{"compound": "the gas-phase dissociative ionization e⁻ + AlH(NiPr2) → Al(NiPr2) + H⁺ + 2 e⁻", "method": "ωB97M-V//ωB97X-D3(BJ)", "remark": "not checked against measurements", "0 K thermochemical threshold energy [eV]": 15.05}
{"compound": "H-passivated InP(001) with a 2×2 reconstruction", "system": "reaction In(CH3)3(g) + H* → In(CH3)2* + CH4(g) (exchange with a surface group; the molecule's C atom bonds to the surface group's H atom, and the rest of the molecule stays on the surface) at a surface P atom, one H adsorbed on each dimer, 1.39 nm² slab cell", "method": "RPBE//r²SCAN+rVV10", "remark": "not checked against measurements; includes a rearrangement after desorption", "product desorption energy [eV]": -0.52}
{"compound": "amorphous InGaZnO4", "system": "In atom (bonded to 6 O; 3.94 Å from the defect) at an O vacancy (charge 0; the missing O was bonded to 2 Ga and 1 Zn; nearest metals Ga at 1.6 Å, Zn at 1.6 Å, Ga at 1.7 Å, Zn at 3.1 Å and In at 3.3 Å)", "method": "DFT (r2SCAN)", "remark": "not checked against measurements; a learned potential made the glass; with the core hole its sign may differ", "initial-state In 1s core-level shift (CLS) from the mean In binding energy in the defect-free film [eV]": -0.08, "change in the atom's initial-state In 1s binding energy on introducing the defect [eV]": -0.10}
{"compound": "the reaction MoF5* + Si* → MoF4* + SiF* on Si-terminated hexagonal MoSi2(10-11)", "method": "r²SCAN+rVV10//rev-vdW-DF2", "remark": "this method puts whole depositions too far uphill; the surface itself rearranges", "ΔE of reaction with adsorbates at infinite separation [eV]": -0.42}
{"compound": "GaAs (F-43m) at a substitutional Ge doping level of 3.4×10²⁰ cm⁻³ (As-site dopant fraction x = 1.56%)", "system": "neutral dopants in a periodic supercell, undoped r2SCAN lattice parameters, without SOC", "method": "LAK on r²SCAN geometries", "remark": "not checked against measurements", "L-valley energy relative to the conduction band minimum in the undoped host [eV]": 0.271, "Δ(EL − Ec) of the L conduction valley on doping [eV]": -0.007}
{"compound": "the gas-phase reaction SiH3(vinyl) → SiH2 + C2H4", "method": "transition-state theory on r²SCAN-D4//PBE0-D3(BJ)", "remark": "not checked against measurements", "log10 k∞ (s⁻¹) at 200 °C": -14.8, "log10 k∞ (s⁻¹) at 300 °C": -9.8, "log10 k∞ (s⁻¹) at 400 °C": -6.3}
{"compound": "a-InGaZnO (In:Ga:Zn = 1:3:6)", "system": "O atom (bonded to 1 Ga and 2 Zn; 3.43 Å from the defect) at an O vacancy (charge +2; the missing O was bonded to 1 Ga and 3 Zn; nearest metals Zn at 2.1 Å, Zn at 2.4 Å, Ga at 2.5 Å, Ga at 2.9 Å and Zn at 3.2 Å)", "method": "DFT (r2SCAN)", "remark": "such values missed their lab check; a learned potential made the glass; the structure isn't a minimum in HSE06; includes a lasting rearrangement of the glass", "¹⁷O QCC (C_Q) [MHz]": 3.75, "ηQ": 0.76}
{"compound": "two-atom system of uncharged P and Sb in free space", "system": "lowest electronic state found, head-on collision, vs. center-of-mass energy", "method": "scalar-relativistic MP2", "remark": "not checked against measurements", "r_min(E = 1000 eV) [Å]": 0.566}
{"compound": "0.25 ML O(fcc)/Ir(111)-(2×2)", "system": "surface Ir atom (bonded to O and 9 Ir, and to C and Co of the adsorbate; 1.1 Å below the adsorbate-free surface's top heavy atom) beside reacted CoCp(CO)2 (split into C6H5CoO (on Ir) and CO (on Ir)), θ = 0.98 nm⁻²", "method": "RPBE ΔSCF on r²SCAN+rVV10 geometries", "remark": "its lab check passed, but had no case like this; other products may be lower", "Ir 4f7/2 binding energy (referenced to the Fermi level, calibrated to one measured line) [eV]": 60.96, "Ir 4f7/2 relative binding energy (substrate line set to zero) [eV]": 0.15}
{"compound": "gaseous SiMe3(NHtBu)", "system": "name: (tert-butylamino)trimethylsilane", "method": "PBE0-D3(BJ)//ωB97X-D3(BJ)", "remark": "not checked against measurements", "IE_v [eV]": 8.05, "adiabatic ionisation energy [eV]": 7.64}
{"compound": "hydroxylated monoclinic HfO2(-111), with 2.3 terminal OH and 2.3 bridging OH per nm²", "system": "Cl atom (in Cl4Ta; bonded to Ta; one of 2 alike) of the adsorbed product of the step O-H* + TaCl5 → O-TaCl4* + HCl, coverage 0.76 per nm²", "method": "HSE06 ΔSCF on r²SCAN+rVV10 geometries", "remark": "its lab check passed, but had no case like this; the product may have lower forms", "binding energy Eb of the chlorine 2p3/2 level with respect to the vacuum level of the surface without adsorbates (calibrated to one measured line) [eV]": 203.68}
{"compound": "pristine W(110)", "system": "reaction HfCp(NMe2)3 → C11H22HfN3* + H* (by C-H scission; HfCp(NMe2)3 = (cyclopentadienyl)tris(dimethylamido)hafnium) at a full inhibitor layer of trichloro(propyl)silane (bound by Si(nPr)Cl3 → SiC3H7* + 3 Cl*; 1.3 per nm²), surface cell area 1.48 nm²", "method": "r²SCAN+rVV10", "remark": "the inhibitors move aside, over an unknown barrier", "Bader net atomic charge of the reacting W at the saddle point [e]": 0.24, "Bader net atomic charge of the reacting C at the saddle point [e]": 0.26, "Bader net atomic charge of the reacting H at the saddle point [e]": -0.22}
{"compound": "two-atom system of uncharged Be and Sr in free space", "system": "lowest-energy state found, with respect to the isolated atoms", "method": "scalar-relativistic MP2", "remark": "not checked against measurements", "energy relative to the separated atoms at R = 0.1 Å [eV]": 10497.2, "energy relative to the separated atoms at R = 0.125 Å [eV]": 7257.3, "energy relative to the separated atoms at R = 0.15 Å [eV]": 5244.4, "energy relative to the separated atoms at R = 0.2 Å [eV]": 3028.4, "energy relative to the separated atoms at R = 0.25 Å [eV]": 1948.1, "energy relative to the separated atoms at R = 0.3 Å [eV]": 1349.1}
{"compound": "EtI adsorbed on TiN(111), with a full layer of O in the places of the next N, and H on one O in three", "system": "molecular adsorption, coverage 1.08 nm⁻²", "method": "r²SCAN+rVV10", "remark": "an idealized termination", "smallest H-acceptor separation among surface-donated O-H···I hydrogen bonds [Å]": 2.51, "largest change in iodine-carbon bond length on adsorption [Å]": 0.011, "largest change in carbon-hydrogen bond length on adsorption [Å]": 0.002, "largest change in carbon-carbon bond length on adsorption [Å]": -0.001}
{"compound": "WSi2", "space_group": "I4/mmm", "system": "Pt on W's site", "method": "DFT-PBEsol", "remark": "not checked against measurements", "relative formation energy of Pt (most stable site = 0) under extreme W-rich conditions, at which a native defect forms at no energy cost [eV]": 3.86, "relative formation energy of Pt (most stable site = 0) under extreme Si-rich conditions, at which a native defect forms at no energy cost [eV]": 0.00, "ΔEf relative to the most stable Pt site (midpoint chemical potentials) [eV]": 0.00}
{"compound": "wurtzite GaN", "system": "(0001) film at +2% biaxial strain, single domain", "method": "DFT (LDA)", "remark": "not checked against measurements", "piezoelectric modulus e33 [C/m²]": 1.03, "piezoelectric modulus e31 [C/m²]": -0.27, "piezoelectric modulus e15 [C/m²]": -0.22, "clamped-film piezoelectric coefficient e31,f [C/m²]": -0.53}
{"compound": "post-reactive complex for Nb(CH3O)5 + Si2H6 → Nb(CH3O)4(SiH3) + SiH3OCH3 (silylation, gas phase)", "system": "singlet state", "method": "r²SCAN-D4//ωB97X-D3(BJ)", "remark": "not checked against measurements", "H − H(separated reactants) at 298 K [kJ/mol]": 2.1}
{"compound": "ReO3 + F⁺ + 2e⁻ channel in the electron ionization of gas-phase ReO3F", "method": "r²SCAN-D4//ωB97X-D3(BJ)", "remark": "not checked against measurements", "0 K thermochemical threshold energy [eV]": 23.17}
{"compound": "methyl-terminated OSG (SiCOH) with Me/Si = 1.0 (Si22C22O33H66 cell)", "system": "one CO molecule", "method": "transition-state theory on rev-vdW-DF2 on r²SCAN+rVV10 geometries", "remark": "not checked against measurements; the glass is a bond-switching model; may be too low, as a cell with no path isn't counted; uncertain by an order of magnitude or more; a real film may be far more permeable; in some cells a lower path may be missing, or the top is approximate, as no saddle converged, or what the saddle joins is unconfirmed", "median log10 gas permeability over 4 cells (mol·m⁻¹·s⁻¹·Pa⁻¹, dilute limit, 25 °C)": -19.5, "median log10 gas permeability over 4 cells (mol·m⁻¹·s⁻¹·Pa⁻¹, dilute limit, 200 °C)": -17.8, "median log10 gas permeability over 4 cells (mol·m⁻¹·s⁻¹·Pa⁻¹, dilute limit, 400 °C)": -16.8}
{"compound": "amorphous SiO2 with 4.1 OH per nm²", "system": "reaction O-H* + HfCp2Cl2 → O-Hf(C5H5)2Cl* + HCl (HfCp2Cl2 = dichlorobis(cyclopentadienyl)hafnium), 1.45 nm² cell, gas at 10 Pa", "method": "transition-state theory on optB88-vdW//r²SCAN+rVV10", "remark": "r2SCAN+rVV10 missed its lab check on sticking probabilities; a lower path may exist; one patch of a glass that a learned potential made; the adsorbed and transition states count from slightly different forms of the surface; the slab has a lower form", "common logarithm of the net per-site reaction rate in s⁻¹ at 150 °C, competition from other reactions ignored": 0.0, "common logarithm of the net per-site reaction rate in s⁻¹ at 250 °C, competition from other reactions ignored": 1.7, "common logarithm of the net per-site reaction rate in s⁻¹ at 350 °C, competition from other reactions ignored": 1.1, "common logarithm of the net per-site reaction rate in s⁻¹ at 450 °C, competition from other reactions ignored": 0.5}
{"compound": "Ir6 cluster adsorbed on clean MgO(100)", "system": "adsorption only, no surface reaction", "method": "DFT-PBEsol", "remark": "the same calculation in r2SCAN+rVV10 missed its lab check", "energy of the heaped or upright form less the flat-lying form [eV]": -2.30}
{"compound": "gaseous MoO2Cl(OEt)", "system": "name: chloro(ethoxo)dioxomolybdenum", "method": "ωB97X-D3(BJ)", "ZPE [eV]": 2.158}
{"compound": "a-InGaZnO (In:Ga:Zn = 2:1:2)", "system": "O atom (neighbours Ga at 1.83 Å (which has 4 O), Ga at 1.83 Å (4 O), In at 2.14 Å (6 O)), pristine, quenched model 3, 1 eV broadening, energies calibrated against the measured ZnO peak", "method": "r²SCAN with a full core hole", "remark": "not checked against measurements; a learned potential made the glass", "absorption cross-section at the only O K-edge peak [Mb]": 1.36}
{"compound": "gaseous tricarbonyl(1,3-cyclohexadiene)ruthenium (Ru(chd)(CO)3)", "system": "C atom (bonded to H, 2 C and Ru; C-C 1.41 to 1.43 Å, C-Ru 2.19 Å; one of 2 alike), isolated molecular species", "method": "r²SCAN ΔSCF on r²SCAN+rVV10 geometries", "remark": "its lab check passed, but lacked some of these elements", "C 1s BE (vs. E_vac, one-point calibration to experiment) [eV]": 290.91, "carbon 1s core-electron binding energy shift (ΔCEBE) from C bonded to 4 H in gaseous CH4 [eV]": 0.06, "initial-state contribution to the carbon 1s chemical shift from carbon with 4 bonded hydrogen neighbours in CH4 vapour [eV]": 1.75, "final-state effect on the C 1s core-electron binding energy shift from C bonded to 4 H in gaseous CH4 [eV]": -1.69}
{"compound": "atomic O on the Ni/Si-terminated NiSi(111) surface", "system": "axes b < a < c, 1.3 O atoms/nm², most stable site", "method": "rev-vdW-DF2", "vibrational wavenumber of O in the frozen host (lowest of its three modes) [cm⁻¹]": 204, "middle of three vibrational eigenfrequencies with only the O atom free to move [cm⁻¹]": 540, "highest of the three O normal-mode frequencies in a rigid host [cm⁻¹]": 578}
{"compound": "H-terminated Si(100)-(2×1), one H per surface dimer atom", "system": "reaction Si-H* + RuCp2 → Si-Ru(C5H5)* + CpH (RuCp2 = bis(cyclopentadienyl)ruthenium), 1.18 nm² slab cell, gas phase at 10 Pa", "method": "transition-state theory on optB88-vdW//r²SCAN+rVV10", "remark": "r2SCAN+rVV10 missed its lab check on sticking probabilities", "Arrhenius activation energy at 250 °C, relative to the adsorbed state [eV]": 1.73, "base-10 logarithm of the unimolecular rate constant from the adsorbed state in s⁻¹ at 250 °C": -3.8, "log10 of the backward rate constant (s⁻¹) at 250 °C": 12.3, "log10 of the reaction probability at 250 °C": -14.9}
{"compound": "YAl3N4", "space_group": "Cm", "system": "interstitial Cr, an ordered alloy", "method": "DFT (r2SCAN)", "remark": "this charge state isn't settled", "r_min(Cr–N), charge state q = +5 [Å]": 1.75, "r_min(Cr–N), charge state q = +3 [Å]": 1.95, "r_min(Cr–N), charge state q = +2 [Å]": 1.97, "r_min(Cr–N), charge state q = 0 [Å]": 1.91, "r_min(Cr–N), charge state q = -1 [Å]": 1.87}
{"compound": "the gas-phase reaction Nb(nPr)F4 → NbF4 + nPr", "method": "PBE0-D3(BJ)", "remark": "not checked against measurements", "bond strength as the dissociation enthalpy at T = 298 K [kJ/mol]": 212.7, "reaction entropy ΔSr (298 K, 1 bar) [J/(mol K)]": 190}
{"compound": "Si3≡Si• dangling bond near the HfO2/Si(001) interface", "system": "d = 0.6 Å into Si, interface 1: upper Si(001)/HfO2", "method": "hybrid DFT (HSE06)", "remark": "one site in one model; a nearby site is lower; a lower state of another sort isn't counted; this method failed its lab check", "effective correlation energy U_eff at charge state 0 [eV]": 0.80}
{"compound": "reaction RhH(CO)4(g) + e⁻ → Rh(CO)4⁻(g) + H(g)", "method": "B2GP-PLYP-D3(BJ)//ωB97X-D3(BJ)", "remark": "not checked against measurements", "0 K thermochemical threshold energy [eV]": -0.33}
{"compound": "gas-phase dissociation RhCp(CO)(N2)⁻ (in loosely held pieces) → RhCp(CO)⁻ + N2", "method": "ωB97M-V//ωB97X-D3(BJ)", "remark": "not checked against measurements", "dissociation energy at 0 K [eV]": 0.07}
{"compound": "gaseous InH3(CO)", "system": "name: carbonyltrihydridoindium", "method": "ωB97M-V//ωB97X-D3(BJ)", "H 1s component of the MO emptied upon vertical ionization [%]": 67, "In 5p component of the MO emptied upon vertical ionization [%]": 28, "contribution from outside the free atoms' occupied shells to the orbital emptied by vertical ionisation [%]": 4, "hole-orbital RMS radius (vertical ionisation) [Å]": 1.8}